First-principles data

| formula | space group | functional | electron effective mass [m_e] |
|---|---|---|---|
| Cs2CeCu2Se4 | C2/m | r²SCAN+rVV10 | 21.00 |
| rhombohedral Ac3CeK4S8 | R-3m, rhombohedral | r²SCAN+rVV10 | 15.00 |
| triclinic CdZn2B2O6 | P1, triclinic | r2SCAN meta-GGA | 0.42 |
| monoclinic CH4NaO7P2Sm | P2_1/c, monoclinic | r²SCAN+rVV10 | 0.64 |
| MgMn2Sb4O12 | P1 | r²SCAN+U | 1.00 |
| monoclinic antimony(III) sulfide | P2_1/m, monoclinic | r²SCAN+rVV10 | 0.34 |
| KSrI2Br | Cmcm | r²SCAN+rVV10 | 0.61 |
| orthorhombic AcGdO3 | Pnma, orthorhombic | r2SCAN meta-GGA | 0.38 |